Calculated properties

formula & space group & method & result \\
\hline
Cs$_2$SiH$_2$Br$_4$ & I4/mmm, no. 139 & r2SCAN+rVV10 & theoretical density 3.55 g/cm3; E$_{compound}$ − E$_{competing}$ phases 35 meV per atom; cohesive energy 3.02 eV/atom \\
NaVN$_2$ & Pna2$_1$, no. 33 & DFT-PBE & V/N 13.9 Å^3/atom \\